Within DFT-r2SCAN, Sc₄BiTeS₂ (Pmmm, No. 47) is found to have a Te–neighbour distance averaged over the 6 closest atoms of 2.812 angstrom.

Zr4Te3Se (Pm) was studied in DFT-PBEsol, where its Te–neighbour distance averaged over the 6 closest atoms equals 2.916 angstrom and its Se–neighbour distance averaged over the 6 closest atoms equals 2.822 angstrom.

Within DFT-PBEsol, Pb₂Sn₄TeSSe₄ (Cmmm, No. 65) is found to have a Te–neighbour distance averaged over the 6 closest atoms of 3.060 angstrom.

Sc3Ag3Te2Se4 (C2/m) was studied in DFT-r2SCAN, where its Te–neighbour distance averaged over the 6 closest atoms equals 2.954 angstrom and its Se–neighbour distance averaged over the 6 closest atoms equals 2.826 angstrom.

Within DFT-PBEsol, CaMg₂CdTe₃Se (Immm, No. 71) is found to have a Te–neighbour distance averaged over the 6 closest atoms of 3.008 angstrom.

Within DFT-PBEsol, Pb3Sn3TeSe5 (Cm) is found to have a Te–neighbour distance averaged over the 6 closest atoms of 3.121 angstrom and a Se–neighbour distance averaged over the 6 closest atoms of 3.026 angstrom.

Na2AlScTeSe3 (C2/m) was studied in DFT-HSE06, where its Te–neighbour distance averaged over the 6 closest atoms equals 2.884 angstrom and its Se–neighbour distance averaged over the 6 closest atoms equals 2.894 angstrom.

Pb4Sn4Se2Te3S3 (C2/m) was studied in DFT-r2SCAN, where its Te–neighbour distance averaged over the 6 closest atoms equals 3.162 angstrom and its S–neighbour distance averaged over the 6 closest atoms equals 3.049 angstrom.